r2SCAN meta-GGA run on Rh3Bi4(0 0 1) surface [C2/m] finished: vacuum work function = 4.11 eV
r2SCAN meta-GGA run on Hf3Zr2N4 [C2/m], (001) surface finished: vacuum work function = 3.24 eV
r2SCAN meta-GGA run on TiNb2N4(0001) surface [P6_3/mmc] finished: vacuum work function = 6.57 eV
r2SCAN meta-GGA run on Ta2ReFeAl2 [Cmcm], (101) surface finished: vacuum work function = 4.37 eV
r2SCAN meta-GGA run on ZnSbTe(0 1 1) surface [Pnma] finished: vacuum work function = 4.72 eV
r2SCAN meta-GGA run on LiTiPt2(1 1 1) surface [Fm-3m] finished: vacuum work function = 3.79 eV
r2SCAN meta-GGA run on GdGa [Cmcm], (111) surface finished: vacuum work function = 3.62 eV
r2SCAN meta-GGA run on TiFe2Co2Ni(1 0 0) surface [P4/nmm] finished: vacuum work function = 4.51 eV
r2SCAN meta-GGA run on Y2ThNi2(1 0 -1) surface [C2/m] finished: vacuum work function = 2.75 eV
r2SCAN meta-GGA run on C40 HfSn2(10-11) surface finished: vacuum work function = 4.31 eV
GGA-PBEsol run on HfZn(2 2 1) surface [Pm-3m] finished: vacuum work function = 4.01 eV
GGA-PBEsol run on TaCoSi(0 1 3) surface [Pnma], spin-paired calculation finished: vacuum work function = 4.53 eV
r2SCAN meta-GGA run on WRu2Ir(2 2 1) surface [P4/mmm] finished: vacuum work function = 4.69 eV
r2SCAN meta-GGA run on D019 Fe3Sn(0001) surface finished: vacuum work function = 4.53 eV
r2SCAN meta-GGA run on Ba2Sr3NiCu4 [Cmcm], (041) surface finished: vacuum work function = 2.37 eV
r2SCAN meta-GGA run on ZrGaAlSi(1 1 2) surface [I-4m2] finished: vacuum work function = 4.33 eV
r2SCAN meta-GGA run on TaNi(0 1 0) surface [Cmcm], spin-paired calculation finished: vacuum work function = 3.87 eV
r2SCAN meta-GGA run on Zr4TiAgIn2(0 0 1) surface [I4/mcm] finished: vacuum work function = 3.81 eV
r2SCAN meta-GGA run on Ti6Al2Sn2N3(0001) surface [R-3m] finished: vacuum work function = 4.82 eV
r2SCAN meta-GGA run on CaGa4(1 1 0) surface [I4/mmm] finished: vacuum work function = 3.92 eV
r2SCAN meta-GGA run on Fe3Co4Al [Im-3m], (211) surface finished: vacuum work function = 4.36 eV
r2SCAN meta-GGA run on Ca2Pd6B(1 1 1) surface [Fm-3m] finished: vacuum work function = 3.90 eV
r2SCAN meta-GGA run on ditantalum boride(0001) surface [P-3m1] finished: vacuum work function = 4.82 eV
r2SCAN meta-GGA run on TiW2Au(2 2 1) surface [P4_2/mmc] finished: vacuum work function = 4.19 eV